MnS<sub>2</sub> (space group R-3m, #166)
functional: r2SCAN+rVV10+SOC
magnetic moment per atom: 1.00 Bohr magnetons per atom

MnPt<sub>4</sub>Cd<sub>3</sub> (space group Pmmm, #47), at the lattice parameters of MnPt<sub>4</sub>Zn<sub>3</sub>
functional: HSE06
magnetic moment per atom: 0.60 Bohr magnetons per atom